Calculated properties

crystal, space group, system, method, result
Ag3Ga2AlSe6, "I-4, #82", -, r2SCAN, atomic volume 24.8 Å³/atom
Y10Ge3Sb3, P-62m, "(0001) surface, ending in Y3Sb3 over 2 Y and, on the other side, ending in 2 Y over Y3Ge3", r2SCAN, mean E_surf 1.01 J m⁻²; tensile surface stress averaged over both faces and all in-plane directions 0.8 N/m
Sb2F7, "P2_1/m, #11", "(101) surface plane, outermost layer F, subsurface 3 F", r2SCAN+rVV10, surface energy 0.22 J m⁻²
C14H16N2O8Zn, "P-1, #2", "(120) surface plane, outermost layer HO, subsurface H", r2SCAN+rVV10, surface energy 0.17 J m⁻²